formula, system, functional, remark, result
non-crystalline SiO₂ with 4.1 surface OH groups per square nanometer, "reaction O-H* + HfCp(NMe2)3 → O-Hf(C5H5)(NMe2)2* + HNMe2 (HfCp(NMe2)3 = (cyclopentadienyl)tris(dimethylamido)hafnium) at a full inhibitor layer of octylphosphonic acid (bound by OctPO3H2 + OH* → PC8H18O3* + H2O; 4.1 per nm²), less one molecule per cell,, 1.45 nm² of surface per supercell", ωB97M-V//r²SCAN+rVV10, not checked against measurements; one patch of a glass that a learned potential made; the reference layer relaxed to a lower form; the slab has a lower form, "E(adsorbed products) − E(separated reactants) -0.14 eV; reaction energy to the fully separated products, referenced to the separated reactants -0.56 eV"
"Si₀.₅Ge₀.₅(100):OH,H with OH on Si and H on Ge in each dimer, alternating sides along the row", "reaction Ru(tmm)(CO)3 → Ru(tmm)(CO)2* + CO (Ru(tmm)(CO)3 = tricarbonyl(trimethylenemethane)ruthenium), 1.22 nm² of surface per supercell", rev-vdW-DF2//r²SCAN+rVV10, not checked against measurements; one random arrangement of the alloy, "E(adsorbed products) − E(separated reactants) 0.71 eV; reaction energy to the fully separated products, referenced to the separated reactants 0.98 eV; desorption energy of the gaseous by-product 0.27 eV"
Ge(100)-(2×1):H with one H per dimer atom, "reaction Ge-H* + SiHCl3 → Ge-SiHCl2* + HCl, 1.28 nm² of surface per supercell", r²SCAN+rVV10, not checked against measurements, "E(adsorbed products) − E(separated reactants) 0.22 eV; reaction energy to the fully separated products, referenced to the separated reactants 0.44 eV; desorption energy of the gaseous by-product 0.22 eV"
"model native oxide of W: a-WO₃, 4.1 OH nm⁻²", "reaction O-[C6H11]* + Hf(NMe2)4 → O-Hf(NMe2)3* + [C6H11]NMe2 (Hf(NMe2)4 = tetrakis(dimethylamido)hafnium) at a full inhibitor layer of 3-hexyne (bound by hexyne + H* → C6H11*; 2.7 per nm²), less one molecule per cell,, 1.46 nm² of surface per supercell", HSE06-D3(BJ)//r²SCAN+rVV10, not checked against measurements; its electronic state is in doubt; one patch of a glass that a learned potential made, E(adsorbed products) − E(separated reactants) -2.09 eV
amorphous HfO2 with 6.7 F per nm², "reaction HfCl4 → HfCl3* + Cl* at a full inhibitor layer of aniline (bound by aniline → aniline*; 3.3 per nm²), 1.19 nm² cell", optB88-vdW//r²SCAN+rVV10, "not checked against measurements; a surface atom is drawn up, over an unknown barrier; one patch of a glass that a learned potential made; the slab has a lower form", E(adsorbed products) − E(separated reactants) -0.63 eV
bare Mo(110), "reaction [C6H13S]* + MoCl5 → Cl* + [C6H13S]MoCl4* at a full inhibitor layer of hexanethiol (bound by HexSH → C6H13S* + ½ H2; 5.9 per nm²), less one molecule per cell,, 1.54 nm² cell", optB88-vdW//r²SCAN+rVV10, not checked against measurements; the reference layer relaxed to a lower form, E(adsorbed products) − E(separated reactants) -3.94 eV
"amorphous MoO3 with 4.1 OH per nm² (a model of molybdenum's native oxide), carrying the product of Ru(PhEt)(Et-chd) → Ru(PhEt)* + Et-chd", "reaction Ru(PhEt)* + H2 → RuH(PhEt)* + H* (with that H on an atom that held the fragment), 1.46 nm² of surface per supercell", r²SCAN+rVV10, not checked against measurements; one patch of a glass that a learned potential made; the precursor's own reaction is doubtful, E(adsorbed products) − E(separated reactants) -0.12 eV
Cu(111) (clean surface), "reaction HfCp2Me2 → HfC11H13* + CH3* (HfCp2Me2 = bis(cyclopentadienyl)dimethylhafnium) at a full inhibitor layer of acetic acid (bound by AcOH → C2H3O2* + ½ H2; 6.7 per nm²), less one molecule per cell,, 1.48 nm² of surface per supercell", optB88-vdW//r²SCAN+rVV10, "not checked against measurements; the inhibitors move aside, over an unknown barrier", E(adsorbed products) − E(separated reactants) -0.78 eV
clean TiN (100) facet, "reaction C2F3O2* → C2F3O* + O* at a full inhibitor layer of CF3COOH (bound by CF3COOH → C2O2F3* + ½ H2; 5.6 per nm²), 1.78 nm² of surface per supercell", r²SCAN+rVV10, this method missed its lab check on layers' densities and losses; the products may lie far above their lowest places, ΔE_rxn (adsorbed products) 2.43 eV
"amorphous Si3N4 with 4.3 NH2 and 4.3 NH per nm², carrying the product of N-H* + Ru(dmpd)2 → N-Ru(dmpd)* + Hdmpd", "reaction Ru(dmpd)* + H2 → RuH* + Hdmpd, 1.16 nm² of surface per supercell", ωB97M-V//r²SCAN+rVV10, not checked against measurements; its edge-sharing tetrahedra may be unusually reactive; one patch of a glass that a learned potential made; the precursor's own reaction is doubtful; the slab has a lower form, "E(adsorbed products) − E(separated reactants) 0.42 eV; reaction energy to the fully separated products, referenced to the separated reactants 2.35 eV; desorption energy of the gaseous by-product 1.93 eV"
bare Pt(111), "reaction C4H7O* + H2O → butanal + OH* at a full inhibitor layer of butanal (bound by butanal → C4H7O* + ½ H2; 5.4 per nm²), 1.67 nm² cell", optB88-vdW//r²SCAN+rVV10, r2SCAN+rVV10 missed its lab check on layers' densities and losses; other bonds change too, "reaction energy to the fully separated products, referenced to the separated reactants 1.92 eV; desorption energy of the gaseous by-product 1.04 eV"
W(110) (clean surface), "reaction C4H11Si* → C4H9* + H2Si* at a full inhibitor layer of butylsilane (bound by SiH3(nBu) → SiC4H11* + ½ H2; 4.7 per nm²), 1.48 nm² of surface per supercell", optB88-vdW//r²SCAN+rVV10, r2SCAN+rVV10 missed its lab check on layers' densities and losses; the products may lie far above their lowest places, ΔE_rxn (adsorbed products) 1.59 eV
amorphous Ta₂O₅ at 4.7 OH per nm² with surface O-MoOF₃* formed via O-H* + MoOF₄ → O-MoOF₃* + HF, "reaction MoOF3* + H2 → MoHOF2* + HF, 1.27 nm² of surface per supercell", HSE06-D3(BJ)//r²SCAN+rVV10, not checked against measurements; one patch of a glass that a learned potential made; the precursor's own reaction is doubtful; the slab has a lower form, "E(adsorbed products) − E(separated reactants) 1.03 eV; reaction energy to the fully separated products, referenced to the separated reactants 1.24 eV; desorption energy of the gaseous by-product 0.21 eV"
Ru(0001) (clean surface), "reaction Ru(tmm)(CO)3 → Ru(tmm)(CO)2* + CO* (Ru(tmm)(CO)3 = tricarbonyl(trimethylenemethane)ruthenium) at a full inhibitor layer of 1-hexene (bound by BuCHCH2 → C6H11* + ½ H2; 4.4 per nm²), 1.57 nm² of surface per supercell", r²SCAN+rVV10, "not checked against measurements; the inhibitors move aside, over an unknown barrier", E(adsorbed products) − E(separated reactants) -0.23 eV
wurtzite CoO(0001) with 5.7 bridging OH per nm² (a model of cobalt's native oxide), "reaction MoCl5 → MoCl4* + Cl* at a full inhibitor layer of butylphosphonic acid (bound by BuPO3H2 → PC4H10O3* + H*; 2.8 per nm²), 1.40 nm² cell", optB88-vdW//r²SCAN+rVV10, "not checked against measurements; a product has no bond to the surface, and might desorb; other bonds change too; this method nearly closes the oxide's gap", E(adsorbed products) − E(separated reactants) -2.15 eV
bare Co(0001), "reaction C2H5O* + H2O → EtOH + OH* at a full inhibitor layer of ethanol (bound by EtOH → C2H5O* + ½ H2; 5.4 per nm²), 1.47 nm² cell", optB88-vdW//r²SCAN+rVV10, r2SCAN+rVV10 missed its lab check on layers' densities and losses, "E(adsorbed products) − E(separated reactants) 0.09 eV; reaction energy to the fully separated products, referenced to the separated reactants 0.64 eV; desorption energy of the gaseous by-product 0.55 eV"
"monoclinic ZrO₂(1̄11), hydroxylated (4.5 bridging OH per nm²)", "reaction Zr(NMe2)4 → Zr(NMe2)4* (between the inhibitors; Zr(NMe2)4 = tetrakis(dimethylamido)zirconium) at a full inhibitor layer of butanethiol (bound by BuSH + OH* → C4H9S* + H2O; 3.0 per nm²), less one molecule per cell,, 1.33 nm² of surface per supercell", HSE06-D3(BJ)//r²SCAN+rVV10, not checked against measurements, E(adsorbed products) − E(separated reactants) -2.02 eV
"disordered RuO₂ layer on Ru(0001), with 3.8 OH per nm² (a model of ruthenium's native oxide)", "reaction O-H* + Mo(NtBu)2(NMe2)2 → O-Mo(NtBu)2(NMe2)* + HNMe2 (Mo(NtBu)2(NMe2)2 = bis(tert-butylimido)bis(dimethylamido)molybdenum), 1.57 nm² of surface per supercell", rev-vdW-DF2//r²SCAN+rVV10, not checked against measurements; its electronic state is in doubt; one patch of a glass that a learned potential made, "E(adsorbed products) − E(separated reactants) -2.50 eV; reaction energy to the fully separated products, referenced to the separated reactants -1.88 eV; desorption energy of the gaseous by-product 0.62 eV"
"hydroxylated rutile SnO₂(110), with 4.7 terminal OH and 4.7 bridging OH per nm²", "reaction O-[C3H9Si]* + MoO2Cl2 → O-MoOCl2(O[C3H9Si])* at a full inhibitor layer of (dimethylamino)trimethylsilane (bound by SiMe3(NMe2) + H* → SiC3H9* + C2H7N; 2.3 per nm²), less one molecule per cell,, 1.29 nm² of surface per supercell", rev-vdW-DF2//r²SCAN+rVV10, not checked against measurements; sensitive to the slab's thickness, E(adsorbed products) − E(separated reactants) -0.52 eV
(2×1)-reconstructed Si(100) with each dimer capped by one OH and one H (OH groups all on the same side of the row), "reaction O-H* + RuCp2 → O-Ru(C5H5)* + CpH (RuCp2 = bis(cyclopentadienyl)ruthenium), 1.18 nm² of surface per supercell", optB88-vdW//r²SCAN+rVV10, not checked against measurements, "E(adsorbed products) − E(separated reactants) 0.23 eV; reaction energy to the fully separated products, referenced to the separated reactants 1.85 eV; ΔE_r for non-interacting reactants going to non-interacting products, with the surface annealed 1.48 eV; desorption energy of the gaseous by-product 1.62 eV"
(0001)-oriented hexagonal La₂O₃ with a hydroxyl-terminated surface carrying 10.0 OH sites per nm², "reaction O-H* + HfCl4 → O-HfCl3* + HCl at a full inhibitor layer of aniline (bound by aniline + OH* → C6H6N* + H2O; 3.3 per nm²), less one molecule per cell,, 1.20 nm² of surface per supercell", optB88-vdW//r²SCAN+rVV10, "not checked against measurements; the slab has a lower form; the surface has many forms, and lower ones may exist", "reaction energy to the fully separated products, referenced to the separated reactants -1.48 eV"
"bare TaN(100) (cubic, distorted)", "reaction Hf(NMe2)4 → Hf(NMe2)3* + NMe2* (Hf(NMe2)4 = tetrakis(dimethylamido)hafnium) at a full inhibitor layer of 3-hexyne (bound by hexyne → C6H9* + ½ H2; 3.2 per nm²), less one molecule per cell,, 1.54 nm² of surface per supercell", optB88-vdW//r²SCAN+rVV10, not checked against measurements; its electronic state is in doubt; the ideal slab's distortion is peculiar to this cell, E(adsorbed products) − E(separated reactants) -0.21 eV
a-Al₂O₃ (7.2 OH/nm²) bearing O-Ru(C₆H₆)(chd·H)* formed by O-H* + Ru(C₆H₆)(chd) → O-Ru(C₆H₆)(chd·H)*, "reaction Ru(C6H6)(chd·H)* + H2 → RuH(C6H6)* + chd·H2, 1.11 nm² of surface per supercell", r²SCAN+rVV10, not checked against measurements; one patch of a glass that a learned potential made; the slab has a lower form, "E(adsorbed products) − E(separated reactants) 0.42 eV; reaction energy to the fully separated products, referenced to the separated reactants 1.43 eV; desorption energy of the gaseous by-product 1.01 eV"
bare Rh(111), "reaction Ru(EtCp)2 → C14H17Ru* + H* (by C-H scission; Ru(EtCp)2 = bis(ethylcyclopentadienyl)ruthenium) at a full inhibitor layer of butanethiol (bound by BuSH → C4H9S* + ½ H2; 7.0 per nm²), less one molecule per cell,, 0.99 nm² cell", r²SCAN+rVV10, not checked against measurements; r2SCAN+rVV10's magnetism here may be an artefact; the reference layer relaxed to a lower form, E(adsorbed products) − E(separated reactants) 2.58 eV